Relaxed structures from a DFT study of these cases:
- interstitial O in Al8Mo3 (C2/m)
- interstitial O next to a vacancy of Al in Al8Mo3 (C2/m)
- interstitial O next to a vacancy of Mo in Al8Mo3 (C2/m)

They can include metastable forms and reference structures, such as a clean host or a free molecule. Learned potentials proposed many of the starting structures, and made any amorphous part.

A periodic cell (Al160Mo59O), relaxed in r2SCAN:
220
Lattice="-6.4852 9.0841 9.8463 6.4852 9.0841 -9.8463 -11.8624 9.0841 -9.8419" pbc="T T T"
Mo -6.909 18.168 -16.316
Al -5.067 16.292 -15.153
Al -3.023 14.531 -14.357
Al -7.634 16.342 -14.346
Al -7.634 19.994 -14.346
Mo -1.173 12.719 -13.199
Mo -5.767 14.529 -13.19
Mo -5.761 18.168 -13.2
Al -3.873 12.719 -12.578
Al -8.47 14.518 -12.559
Al -3.876 16.344 -12.568
Al -8.464 18.168 -12.573
Al -8.47 21.818 -12.559
Al -1.987 10.901 -11.615
Al -6.582 12.71 -11.612
Al -1.985 14.533 -11.61
Al -6.58 16.35 -11.611
Al -6.58 19.987 -11.611
Al -4.601 10.904 -10.735
Al -9.219 12.659 -10.727
Al -0.021 12.715 -10.733
Al -4.61 14.53 -10.729
Al -9.197 16.347 -10.727
Al -4.61 18.168 -10.733
Al -9.197 19.99 -10.727
Al -9.219 23.677 -10.727
Mo -2.685 9.084 -9.844
Mo -7.263 10.896 -9.845
Mo 1.886 10.899 -9.847
Mo -2.69 12.718 -9.844
Mo -7.277 14.527 -9.843
Mo -2.691 16.351 -9.845
Mo -7.278 18.168 -9.843
Mo -7.277 21.809 -9.843
O -10.394 9.084 -9.424
Al -5.34 9.084 -8.96
Al -0.772 10.899 -8.957
Al -5.356 12.715 -8.957
Al -9.939 14.515 -8.96
Al -0.77 14.531 -8.959
Al -5.362 16.35 -8.958
Al -9.944 18.168 -8.955
Al -5.362 19.986 -8.958
Al -9.939 21.822 -8.96
Al 3.778 9.084 -8.942
Al -9.936 10.84 -8.932
Al -9.936 25.497 -8.932
Al 1.191 9.084 -8.067
Al -12.583 10.811 -8.142
Al -3.387 10.901 -8.074
Al -7.974 12.709 -8.076
Al 1.198 12.712 -8.078
Al -12.562 14.521 -8.076
Al -3.394 14.535 -8.078
Al -7.983 16.346 -8.077
Al -12.563 18.168 -8.076
Al -3.396 18.168 -8.082
Al -7.983 19.99 -8.077
Al -12.562 21.815 -8.076
Al -7.974 23.628 -8.076
Al -12.583 25.526 -8.142
Al -7.899 9.084 -8.036
Al -6.076 7.26 -7.104
Al 3.078 7.265 -7.092
Al -1.505 9.084 -7.108
Al -6.076 10.908 -7.104
Al 3.078 10.903 -7.092
Al -10.692 12.687 -7.136
Al -1.505 12.718 -7.113
Al -6.093 14.532 -7.113
Al -10.677 16.343 -7.117
Al -1.504 16.347 -7.119
Al -6.095 18.168 -7.112
Al -10.677 19.993 -7.117
Al -6.093 21.804 -7.113
Al -10.692 23.649 -7.136
Al -10.679 9.084 -6.915
Mo -8.786 7.273 -6.486
Mo 0.376 7.265 -6.485
Mo -4.199 9.084 -6.484
Mo -8.786 10.895 -6.486
Mo 0.376 10.903 -6.485
Mo -13.375 12.701 -6.495
Mo -4.201 12.719 -6.488
Mo -8.79 14.526 -6.491
Mo 0.385 14.532 -6.497
Mo -13.372 16.346 -6.493
Mo -4.203 16.353 -6.488
Mo -8.791 18.168 -6.492
Mo -13.372 19.99 -6.493
Mo -4.203 19.984 -6.488
Mo -8.79 21.81 -6.491
Mo -13.375 23.636 -6.495
Al -2.353 18.168 -5.354
Al -6.933 5.447 -5.331
Al 2.231 5.44 -5.326
Al -2.345 7.266 -5.33
Al -6.924 9.084 -5.323
Al 2.231 9.084 -5.329
Al -2.345 10.903 -5.33
Al -11.552 10.961 -5.307
Al -6.933 12.721 -5.331
Al 2.231 12.728 -5.326
Al -11.516 14.52 -5.341
Al -2.354 14.532 -5.334
Al -6.939 16.347 -5.336
Al -11.517 18.168 -5.339
Al -6.939 19.989 -5.336
Al -11.516 21.816 -5.341
Al -0.344 5.445 -4.508
Al -4.922 7.265 -4.504
Al -9.501 9.084 -4.473
Al -0.344 9.084 -4.504
Al -4.922 10.903 -4.504
Al -9.508 12.721 -4.511
Al -0.344 12.723 -4.508
Al -14.094 14.522 -4.517
Al -4.93 14.533 -4.509
Al -9.516 16.346 -4.513
Al -0.323 16.316 -4.532
Al -14.095 18.168 -4.51
Al -4.933 18.168 -4.512
Al -9.516 19.99 -4.513
Al -14.094 21.814 -4.517
Al -4.93 21.803 -4.509
Mo 1.504 3.619 -3.357
Mo -3.074 5.448 -3.353
Mo -7.66 7.268 -3.352
Mo -3.071 9.084 -3.35
Mo -7.66 10.9 -3.352
Mo -3.074 12.72 -3.353
Mo -7.659 14.533 -3.353
Mo 1.504 14.549 -3.357
Mo -12.238 16.347 -3.36
Mo -3.079 16.355 -3.356
Mo -7.658 18.168 -3.356
Mo -12.238 19.989 -3.36
Mo -3.079 19.981 -3.356
Mo 1.51 7.263 -3.349
Mo 1.51 10.905 -3.349
Mo -12.252 12.723 -3.344
Al -14.947 16.344 -2.752
Al -1.198 18.168 -2.84
Al -14.947 19.992 -2.752
Al -1.18 3.625 -2.726
Al -5.77 5.448 -2.727
Al -1.183 7.262 -2.727
Al -5.767 9.084 -2.726
Al -10.361 10.908 -2.722
Al -1.183 10.907 -2.727
Al -5.77 12.72 -2.727
Al -10.358 14.533 -2.731
Al -1.18 14.543 -2.726
Al -5.771 16.356 -2.731
Al -10.352 18.168 -2.739
Al -5.771 19.98 -2.731
Al 0.652 1.729 -1.75
Al -3.878 3.631 -1.762
Al 0.706 5.435 -1.764
Al -3.88 7.265 -1.764
Al -8.464 9.084 -1.757
Al 0.702 9.084 -1.765
Al -3.88 10.903 -1.764
Al -8.47 12.719 -1.764
Al 0.706 12.733 -1.764
Al -13.067 14.542 -1.766
Al -3.878 14.537 -1.762
Al -8.472 16.351 -1.769
Al 0.652 16.439 -1.75
Al -13.022 18.168 -1.767
Al -3.837 18.168 -1.737
Al -15.622 18.168 -0.951
Al -1.929 1.798 -0.887
Al -1.919 5.44 -0.886
Al -6.503 7.266 -0.884
Al -1.917 9.084 -0.886
Al -6.503 10.902 -0.884
Al -11.095 12.722 -0.882
Al -1.919 12.728 -0.886
Al -6.506 14.537 -0.886
Al -11.086 16.349 -0.888
Al -1.929 16.37 -0.887
Al -6.506 18.168 -0.89
Mo 0 3.6 0.001
Mo -4.588 5.448 0
Mo 0.001 7.258 0
Mo -4.585 9.084 0.001
Mo -9.176 10.901 0.001
Mo 0.001 10.91 0
Mo -4.588 12.72 0
Mo -9.175 14.534 0.002
Mo 0 14.568 0.001
Mo -13.748 16.357 0.001
Mo -4.599 16.353 -0.001
Al -2.663 3.619 0.891
Al -2.665 7.263 0.888
Al -7.254 9.084 0.89
Al -2.665 10.905 0.888
Al -7.256 12.721 0.887
Al -11.841 14.537 0.889
Al -2.663 14.549 0.891
Al -7.257 16.353 0.89
Al -5.286 7.266 1.768
Al -5.286 10.902 1.768
Al -9.879 12.718 1.769
Al -5.288 14.54 1.768
Al -9.873 16.351 1.772
Al -3.398 5.443 2.728
Al -3.399 9.084 2.733
Al -7.989 10.905 2.727
Al -3.398 12.726 2.728
Al -7.99 14.534 2.734
Mo -6.101 12.721 3.35
Mo -6.105 9.084 3.352
Mo -10.687 14.533 3.358
Al -4.235 7.261 4.503
Al -4.235 10.908 4.503
Al -8.839 12.721 4.513
Al -6.808 10.936 5.315
Mo -4.944 9.084 6.46

A periodic cell (Al160Mo59O), relaxed in r2SCAN:
220
Lattice="-6.4852 9.0841 9.8463 6.4852 9.0841 -9.8463 -11.8624 9.0841 -9.8419" pbc="T T T"
Mo -6.895 18.174 -16.323
Al -5.037 16.351 -15.167
Al -3.027 14.534 -14.35
Al -7.614 19.986 -14.352
Al -7.617 16.351 -14.347
Mo -1.174 12.716 -13.196
Mo -5.76 14.534 -13.195
Mo -5.76 18.168 -13.195
Al -3.871 12.717 -12.576
Al -8.461 14.532 -12.574
Al -3.872 16.351 -12.574
Al -8.461 18.171 -12.574
Al -8.45 21.798 -12.575
Al -1.986 10.897 -11.611
Al -6.573 12.716 -11.61
Al -1.985 14.534 -11.612
Al -6.577 16.351 -11.612
Al -6.573 19.986 -11.61
Al -4.605 10.898 -10.731
Al -9.197 12.711 -10.732
Al -0.02 12.721 -10.729
Al -4.607 14.535 -10.734
Al -9.198 16.351 -10.732
Al -4.607 18.168 -10.734
Al -9.197 19.991 -10.732
Al -9.175 23.611 -10.729
Mo 1.901 10.875 -9.869
Mo -2.693 9.084 -9.837
Mo -7.275 10.898 -9.841
Mo -2.687 12.715 -9.841
Mo -7.278 14.534 -9.842
Mo -2.686 16.351 -9.842
Mo -7.278 18.168 -9.842
Mo -7.275 21.805 -9.841
Al -5.358 9.082 -8.952
Al -9.949 10.896 -8.957
Al -0.772 10.89 -8.962
Al -5.364 12.713 -8.963
Al -9.95 14.53 -8.96
Al -5.36 16.351 -8.958
Al -9.95 18.172 -8.96
Al -5.364 19.989 -8.963
Al -9.949 21.807 -8.957
Al 3.793 9.115 -8.932
Al -0.775 14.553 -8.948
Al -9.939 25.435 -8.949
Al -7.976 9.083 -8.071
Al 1.188 9.085 -8.078
Al -12.562 10.891 -8.078
Al -3.399 10.898 -8.075
Al -7.987 12.715 -8.079
Al 1.197 12.708 -8.087
Al -12.568 14.53 -8.082
Al -3.41 14.535 -8.098
Al -7.99 16.351 -8.081
Al -12.568 18.173 -8.082
Al -3.41 18.168 -8.098
Al -7.987 19.988 -8.079
Al -12.562 21.811 -8.078
Al -7.976 23.619 -8.071
Al -12.554 25.435 -8.041
Al -6.093 7.267 -7.104
Al 3.089 7.267 -7.107
Al -10.679 9.085 -7.095
Al -1.51 9.086 -7.106
Al -6.097 10.899 -7.11
Al 3.077 10.907 -7.097
Al -10.683 12.715 -7.113
Al -1.498 12.706 -7.147
Al -6.114 14.529 -7.129
Al -10.683 16.351 -7.119
Al -6.114 18.174 -7.129
Al -10.683 19.988 -7.113
Al -6.097 21.804 -7.11
Al -10.679 23.618 -7.095
Al -1.522 16.351 -7.039
Mo -8.795 7.267 -6.489
Mo 0.38 7.267 -6.491
Mo -4.207 9.087 -6.484
Mo -8.792 10.9 -6.488
Mo 0.379 10.904 -6.487
Mo -13.375 12.712 -6.494
Mo -4.213 12.727 -6.492
Mo -8.797 14.535 -6.492
Mo 0.384 14.536 -6.485
Mo -13.379 16.351 -6.494
Mo -4.227 16.351 -6.485
Mo -8.797 18.168 -6.492
Mo -13.375 19.991 -6.494
Mo -4.213 19.975 -6.492
Mo -8.792 21.803 -6.488
Mo -13.38 23.613 -6.477
Al -2.412 14.454 -5.389
Al -2.412 18.248 -5.389
Al -6.933 5.448 -5.328
Al 2.235 5.449 -5.33
Al -2.349 7.267 -5.33
Al -6.933 9.086 -5.328
Al 2.235 9.085 -5.33
Al -11.523 10.903 -5.33
Al -2.345 10.909 -5.329
Al -6.948 12.716 -5.329
Al 2.239 12.723 -5.336
Al -11.518 14.534 -5.337
Al -6.932 16.351 -5.344
Al -11.518 18.168 -5.337
Al -6.948 19.987 -5.329
Al -11.523 21.799 -5.33
Al -0.131 16.351 -4.55
Al -0.343 5.446 -4.507
Al -4.929 7.267 -4.505
Al -9.513 9.085 -4.504
Al -0.343 9.089 -4.507
Al -4.932 10.908 -4.503
Al -9.519 12.718 -4.508
Al -0.346 12.736 -4.5
Al -14.086 14.52 -4.509
Al -4.947 14.52 -4.527
Al -9.522 16.351 -4.517
Al -14.086 18.182 -4.509
Al -4.947 18.183 -4.527
Al -9.519 19.984 -4.508
Al -14.1 21.801 -4.506
Al -4.932 21.795 -4.503
Mo 1.517 3.627 -3.355
Mo -3.071 5.444 -3.353
Mo -7.658 7.267 -3.351
Mo 1.514 7.267 -3.357
Mo -3.071 9.091 -3.353
Mo -7.659 10.902 -3.35
Mo 1.517 10.907 -3.355
Mo -12.241 12.717 -3.353
Mo -3.074 12.734 -3.351
Mo -7.666 14.537 -3.354
Mo 1.552 14.528 -3.358
Mo -12.234 16.351 -3.353
O -1.55 16.351 -3.357
Mo -7.666 18.166 -3.354
Mo -12.241 19.986 -3.353
Mo -3.074 19.968 -3.351
Al -1.187 14.593 -2.777
Al -1.187 18.11 -2.777
Al -1.181 3.622 -2.728
Al -5.769 5.447 -2.729
Al -1.184 7.267 -2.73
Al -5.769 9.087 -2.729
Al -10.356 10.902 -2.73
Al -1.181 10.913 -2.728
Al -5.761 12.726 -2.712
Al -10.356 14.536 -2.73
Al -14.913 16.351 -2.731
Al -5.863 16.351 -2.721
Al -10.356 18.167 -2.73
Al -14.935 19.988 -2.728
Al -5.761 19.977 -2.712
Al -3.865 14.665 -1.888
Al -3.865 18.037 -1.888
Al 0.695 1.805 -1.779
Al -3.883 3.625 -1.767
Al 0.701 5.446 -1.772
Al -3.882 7.267 -1.768
Al -8.471 9.085 -1.766
Al 0.701 9.089 -1.772
Al -3.883 10.91 -1.767
Al -8.471 12.721 -1.765
Al 0.695 12.729 -1.779
Al -13.048 14.535 -1.764
Al -8.48 16.351 -1.754
Al -13.048 18.168 -1.764
Al 0.801 16.351 -1.738
Al -1.936 1.772 -0.91
Al -1.919 5.444 -0.889
Al -6.502 7.267 -0.888
Al -1.919 9.091 -0.889
Al -6.506 10.898 -0.883
Al -11.09 12.72 -0.884
Al -1.936 12.762 -0.91
Al -6.497 14.534 -0.883
Al -11.09 16.351 -0.881
Al -15.661 18.176 -0.882
Al -6.497 18.169 -0.883
Al -1.908 16.351 -0.711
Mo -0.001 3.623 -0.006
Mo -4.587 5.449 0.002
Mo -0.001 7.267 -0.005
Mo -4.587 9.085 0.002
Mo -9.172 10.903 0.005
Mo -0.001 10.911 -0.006
Mo -4.584 12.744 -0.022
Mo -9.178 14.535 0.009
Mo -0.022 14.557 -0.022
Mo -13.758 16.351 0.007
Mo -4.574 16.351 -0.009
Mo -0.022 18.145 -0.022
Al -2.665 3.611 0.872
Al -2.667 7.267 0.881
Al -7.26 9.066 0.899
Al -2.665 10.923 0.872
Al -7.257 12.729 0.885
Al -11.843 14.537 0.894
Al -2.692 14.504 0.914
Al -7.264 16.351 0.891
Al -5.28 7.267 1.777
Al -5.288 10.911 1.759
Al -9.884 12.721 1.771
Al -5.297 14.533 1.768
Al -9.879 16.351 1.779
Al -3.397 5.433 2.711
Al -3.397 9.102 2.711
Al -7.983 10.912 2.699
Al -3.408 12.712 2.749
Al -7.995 14.533 2.74
Mo -6.101 9.083 3.361
Mo -6.107 12.715 3.359
Mo -10.693 14.532 3.363
Al -4.145 7.267 4.497
Al -4.246 10.896 4.51
Al -8.83 12.71 4.517
Al -6.831 10.882 5.346
Mo -4.934 9.09 6.488
